Calculated properties

monoclinic CmBrCl<sub>2</sub> (Pm) by r2SCAN+rVV10 → nearest-neighbour distance d(Cm–Cl) 2.85 Å, nearest-neighbour distance d(Cm–Br) 2.98 Å
monoclinic Cs<sub>3</sub>Sc<sub>2</sub>Te<sub>6</sub>Zr (C2/m) by r2SCAN+rVV10 → nearest-neighbour bond length d(Zr–Te) 2.95 Å, nearest-neighbour bond length d(Sc–Te) 2.96 Å, nearest-neighbour bond length d(Cs–Te) 3.72 Å